Computed values

SnZrSe4, 2D form by LDA (VWN) → calculated band gap 0.00 eV
CaCdHg6S8 (P-42m) by r²SCAN (remark: doubtful) → formation energy -0.50 eV/atom
CaSrTi2O6 (P4/mmm), lattice fixed to that of CaSrHf2O6 by PBEsol (remark: doubtful) → hole mass (harmonic mean over directions) 1.266 m_e
Ni3Cu (I4/mmm), uniaxially strained by +1.5% along [110] by SevenNet-l3i5 (machine-learned potential) → energy relative to the unstrained cell 1.505 meV/atom, uniaxial stress, positive in tension 2.841 GPa